First-principles data

monoclinic GeSi5N8 [Pm], S(N) defect (site 1 of 8), 1/16 substitution / PBE+D3 / net spin moment of the cell 1 μB / largest spin moment on one atom 0.114 μB
monoclinic Ti3VO8 [Pm], neutral v(O) defect (site 6 of 8), 24-atom host supercell / LDA+U / net spin moment of the cell 4 μB / largest spin moment on one atom 1.069 μB
InGa3S4 [P3m1], Cl substituting for S (site 3 of 4), 1 in 16 / r2SCAN (remark: doubtful: the moment doesn't fit the electron count, so bands are partly filled on this k-mesh) / net spin moment of the cell 0.556 μB / largest spin moment on one atom 0.073 μB
trigonal Cd3Hg3Se5Te [P3m1], neutral V(Se) defect (site 5 of 5), 36-atom host supercell / PBEsol (remark: doubtful) / net spin moment of the cell 0.144 μB / largest spin moment on one atom 0.025 μB
rhombohedral ScInGaAlS6 [R3], Zn(Ga) defect, 1/4 substitution / WC (remark: doubtful) / net spin moment of the cell 0.126 μB / largest spin moment on one atom 0.009 μB
monoclinic SnSiO4 [P2_1], Cl(O) defect (site 3 of 8), 1/16 substitution / PBE (remark: doubtful) / net spin moment of the cell 0.404 μB / largest spin moment on one atom 0.032 μB
rhombohedral NiO [R-3m], neutral V(O) defect, 28-atom host supercell / AM05 / net spin moment of the cell 0.000 μB / largest spin moment on one atom 1.192 μB
orthorhombic AuCuO [Cmme], neutral Cu(i) defect, 24-atom host supercell / PBE (remark: doubtful) / net spin moment of the cell 0.019 μB / largest spin moment on one atom 0.002 μB
rhombohedral Ge3Si3N8 [R3], neutral V(N) defect (next to 2 Ge and 1 Si), 28-atom host supercell / PBE+D3 / net spin moment of the cell 0.999 μB / largest spin moment on one atom 0.243 μB
triclinic SnGeSi2O8 [P1], B(Si) defect (site 2 of 2), 1/4 substitution / mBJ / net spin moment of the cell 1 μB / largest spin moment on one atom 0.761 μB
TiSiC2 [P3m1], V substituting for Ti (site 1 of 3), 1 in 9 / TPSS / net spin moment of the cell 1 μB / largest spin moment on one atom 0.122 μB
As2Se3, neutral As(Se) defect (site 1 of 2) in a sheet, 30-atom host supercell / LAK / net spin moment of the cell 1 μB / largest spin moment on one atom 0.322 μB
monoclinic InGa3Al2N6 [Cm], Mn(Al) defect (site 1 of 2), 16.7% Mn doping / optB88-vdW / net spin moment of the cell 4 μB / largest spin moment on one atom 3.588 μB
monoclinic HfTi3O8 [P2], neutral V(Ti) defect (site 2 of 3), 24-atom host supercell / HSE06 (remark: doubtful) / net spin moment of the cell 4 μB / largest spin moment on one atom 0.724 μB
tetragonal Sr2HfZrO6 [I4/m], K(Sr) defect, 1/8 substitution / PBE (remark: doubtful) / net spin moment of the cell 0.220 μB / largest spin moment on one atom 0.013 μB
tetragonal Ba4Zr3SnO12 [P4/mmm], neutral V(O) defect (site 2 of 5), 40-atom host supercell / LDA (remark: doubtful) / net spin moment of the cell 0.277 μB / largest spin moment on one atom 0.057 μB
tetragonal HfZrGe2O8 [I-4], Bi(Ge) defect (site 1 of 2), 1/4 substitution / revPBE / net spin moment of the cell 0.958 μB / largest spin moment on one atom 0.171 μB
In2AsP [P-4m2], neutral As vacancy, 32-atom cell / r2SCAN (remark: doubtful: the moment doesn't fit the electron count, so bands are partly filled on this k-mesh) / net spin moment of the cell 0.862 μB / largest spin moment on one atom 0.030 μB
monoclinic Si3GeO8 [C2], neutral V(Si) defect (site 1 of 2), 24-atom host supercell / PBEsol / net spin moment of the cell 4 μB / largest spin moment on one atom 0.590 μB
monoclinic AlGaN2 [Cm], neutral H(i) defect, 32-atom supercell at -1% (11-20) epitaxial strain / r²SCAN+D4 / net spin moment of the cell 0.997 μB / largest spin moment on one atom 0.093 μB
orthorhombic NaMgF3 [Pnma], neutral V(F) defect (4-fold site), 40-atom host supercell / PBEsol / net spin moment of the cell 1 μB / largest spin moment on one atom 0.018 μB
Sr2HfTiO6 [I4/m], N substituting for O (6-fold site), 8.33% N / LDA / net spin moment of the cell 1 μB / largest spin moment on one atom 0.236 μB
rhombohedral InAlAsSb [R3m], neutral V(In) defect, 28-atom host supercell / PBE+D3(BJ) (remark: doubtful: the moment doesn't fit the electron count, so bands are partly filled on this k-mesh) / net spin moment of the cell 1.498 μB / largest spin moment on one atom 0.658 μB
orthorhombic WMo3S8 [Pmm2], neutral Mo(i) defect, 24-atom host supercell / r²SCAN+rVV10 (remark: doubtful: the moment doesn't fit the electron count, so bands are partly filled on this k-mesh) / net spin moment of the cell 0.708 μB / largest spin moment on one atom 0.327 μB
C15 TiCo2 [Fd-3m], Mo(Ti) defect, 1/8 substitution / WC (remark: doubtful) / net spin moment of the cell 0.021 μB
cattierite (CoS2), Se(S) defect, 6.25% Se doping / AM05 (remark: doubtful) / net spin moment of the cell 1.492 μB
trigonal Cd4S3Se [P3m1], Au(Cd) defect (site 4 of 4), 25% Au doping / HSE06+D3(BJ) (remark: doubtful) / net spin moment of the cell 0.125 μB / largest spin moment on one atom 0.051 μB
GeBiSbSe4, Mg substituting for Sb in a sheet, 1 in 4 / PBE (remark: doubtful) / net spin moment of the cell 0.333 μB / largest spin moment on one atom 0.034 μB
antiperovskite Ca3PbO [Pm-3m], Mn(Pb) defect, 1/8 substitution / BLYP (remark: doubtful: the moment doesn't fit the electron count, so bands are partly filled on this k-mesh) / net spin moment of the cell 4.023 μB / largest spin moment on one atom 4.309 μB
spinel CdGa2O4 [Fd-3m], neutral Cd(Ga) defect, 28-atom host supercell / PBE / net spin moment of the cell 0.999 μB / largest spin moment on one atom 0.123 μB
cubic K2PtBr6, S(Br) defect, 1/24 substitution / HSE06 / net spin moment of the cell 1 μB / largest spin moment on one atom 0.505 μB
rhombohedral GaIn6P7 [R3m], neutral V(P) defect (site 1 of 7), 42-atom host supercell / r²SCAN+rVV10 (remark: doubtful) / net spin moment of the cell 0.333 μB / largest spin moment on one atom 0.027 μB